Calculated properties

DFT (LDA) predicts that Ga$_3$AlAs$_2$Sb$_2$ (No. 156) has a polycrystalline shear modulus in the Voigt-Reuss-Hill approximation of 36.14 GPa, a VRH-averaged elastic modulus E of 91.09 GPa, an elastic tensor component C$_{11}$ of 115.6 GPa, an elastic tensor component C$_{12}$ of 44.04 GPa, an elastic tensor component C$_{13}$ of 28.35 GPa and an elastic tensor component C$_{33}$ of 137.1 GPa.